Calculated properties

La2BiS5 (P-1) was studied in r2SCAN+rVV10, where its volume equals 24.9 Å³ per atom.
Within r2SCAN+rVV10, BiPtO4 (R-3m) is found to have a volume of 12.0 Å³ per atom.
Within r2SCAN+rVV10, Na15Sn4IO18F2 (P2) is found to have a volume of 12.1 Å³ per atom.
CuTcO3 (Cc) was studied in r2SCAN+U, where its volume equals 10.5 Å³ per atom.
Cm2Zr2O7 (Fd-3m) was studied in r2SCAN meta-GGA, where its volume equals 13.8 Å³ per atom.
Within r2SCAN+rVV10, AuAl2TiS5 (Pmmm) is found to have a volume of 20.9 Å³ per atom.
LiLa2FeO6 (R-3) was studied in r2SCAN+U, where its volume equals 11.3 Å³ per atom.
Within r2SCAN+rVV10, ScPS4 (P21/c) is found to have a volume of 24.0 Å³ per atom.